formula & space group & functional & remark & mixing energy relative to Ba$_4$CaZn and Sr$_4$CaZn in the P4/mmm structure [meV/atom] \\
\hline
Ba-Sr-Ca-Zn compound Ba$_5$Sr$_3$Ca$_2$Zn$_2$ & #44 & MS-B86bl & doubtful: it includes the strain energy of another functional's geometry & -2.670 \\